First-principles data

Sr3Pt [P6322, #182] by r2SCAN+rVV10 → calculated energy gap 0.0 eV
Sc4Hf3TaN8 [R-3m, #166] by HSEsol → N(E) within ~0.4 eV of E_F 0.209 states/eV per atom
Ru5Pt3Al8 [Pm-3m] by DFT-r2SCAN → refractive index at a wavelength of 193 nm 2.374, extinction coefficient k at 193 nm 1.431
(11-20)-oriented SrCaNI surface [R-3m, #166], 3.9 Å film by DFT-r2SCAN → EA 1.6 eV
Sc5Co4Ga [P4/mmm, #123] by DFT-r2SCAN → unit-cell edge length a 3.169 angstrom, c-axis lattice parameter 16.16 angstrom, density 5.426 g/cm3, ⟨d_NN⟩ 2.722 angstrom, shortest interatomic distance 2.672 angstrom
(11-20)-oriented TiAgIn surface [P63/mmc, #194], 4.6 Å film by DFT (LDA) (remark: doubtful: it includes the strain energy of another functional's geometry) → surface formation energy 1.3 J m⁻²
Pt2Al [Pnma, #62], Zn_Al, 1 in 8 by DFT-PBEsol → N(E) within ~0.4 eV of E_F 0.375 states/eV per atom
(110)-oriented Fe2Ir3Zn surface [P4/mmm, #123], 5.7 Å film by DFT (LDA) → magnetic moment 0.8 Bohr magnetons per atom
Ga3As2Sb [Cmc21], (110) surface, 12.1 Å film by r2SCAN+rVV10 → surface formation energy 0.7 J m⁻²
(001)-oriented Y5Ir2 surface [C2/c, #15], 7.1 Å film by DFT-PBEsol → N(E) within ~0.2 eV of E_F 1.049 states/eV per atom
(001)-oriented Zr2NbCN2 surface [I4/mmm, #139], 13.7 Å film by r2SCAN+rVV10 → calculated energy gap 0.0 eV
Ag2Sb2Se5S [Cm] by DFT-r2SCAN → density 5.395 g/cm3, ⟨d_NN⟩ 2.583 angstrom, unit-cell edge length a 14.94 angstrom, cell length b 3.929 angstrom, c-axis lattice parameter 9.971 angstrom, angle β between the conventional lattice vectors a and c 111.2 deg
tetragonal SrHfO3 [I4/mcm, #140], Ti_Sr, 1 in 8 by DFT (LDA) (remark: doubtful: it includes the strain energy of another functional's geometry) → energy of substitution 4.7 eV
Ti2GeSi3 [Pmm2], (110) surface, 4.5 Å film by optPBE-vdW → N(E) within ~0.2 eV of E_F 0.655 states/eV per atom
ZrAl2Si [I4/mmm] by DFT-HSE06 → calculated energy gap 0.0 eV
Zr4N3 [C2/m, #12], neutral H_i, 42-atom cell by DFT-r2SCAN → N(E) within ~0.4 eV of E_F 0.359 states/eV per atom
Sr2PtIn6 [P-3m1], (10-10) surface, 22.8 Å film by HSEsol (remark: doubtful: it includes the strain energy of another functional's geometry) → surface formation energy 0.6 J m⁻²
Ti6RuCu5 [Cmm2], (010) surface, 19.6 Å film by HISS → N(E) within ~0.2 eV of E_F 0.535 states/eV per atom
ordered KI0.75Cl0.25 [Pm-3m, #221] by DFT (LDA) → longitudinal sound velocity v_l (polycrystalline) 2.942 km/s, transverse sound velocity v_t of the polycrystalline aggregate 1.579 km/s, Debye temperature Θ_D from the average sound velocity 157.2 K
Ti3AgS6 [P-31c], Se substituting for S, 1 in 24 by TM (remark: doubtful: it includes the strain energy of another functional's geometry) → energy of substitution 0.4 eV
NbCrN [P4/nmm, #129] by PBEsol+DMFT → calculated energy gap 0.0 eV
SrCuZn [P-62m, #189] by PET-OMat-S (machine-learned potential) → volume 23 Å^3/atom
Nb4Cu3 [Cmmm, #65], Pt_Cu, 1 in 12 by DFT-HSE06 → N(E) within ~0.4 eV of E_F 0.692 states/eV per atom
In8Sn3 [C2/m, #12] by PET-OMat-S (machine-learned potential) (remark: doubtful: it relaxed to a cell whose proportions differ from the given one's by over 8%) → formation enthalpy 0.0 eV atom⁻¹
(101)-oriented KTlSe2 surface [I4/mcm, #140], 13.2 Å film by WC (remark: doubtful: it includes the strain energy of another functional's geometry) → surface formation energy 0.4 J m⁻²
InAl2PSb2 [P3m1], (11-20) surface, 8.5 Å film by HISS (remark: doubtful: this k-mesh is coarse for a metal) → ionization potential (IP) 5.5 eV
metacinnabar (HgS), Cl_S, 1 in 16 by DFT-HSE06 (remark: doubtful: it includes the strain energy of another functional's geometry) → energy of substitution -0.2 eV
Ni3Zn2O8 [C2/m, #12], S_O (next to 3 Ni), 6.25% S by PBEsol+DMFT → highest long-lived on-site d-electron moment in the paramagnetic (PM) phase 0.684 Bohr magnetons, largest instantaneous d-shell magnetic moment 1.297 Bohr magnetons
(11-20)-oriented HgZn3S3Te surface [P3m1, #156], 10.0 Å film by DFT-HSE06 → surface formation energy 0.2 J m⁻²
ScAgZnAl [F-43m, #216] by rVV10 → N(E) within ~0.2 eV of E_F 0.310 states/eV per atom, average Fermi velocity 7.784 10⁵ m/s
MgGaAs [C2], (001) surface, 15.0 Å film by rVV10 (remark: doubtful: the cells may differ in a second way, such as a distortion that only some of them made, so their differences needn't come from the stated change) → calculated energy gap 0.0 eV
(110)-oriented IrSnSe surface [P21/c, #14], 8.6 Å film by DFT-HSE06 → calculated energy gap 0.0 eV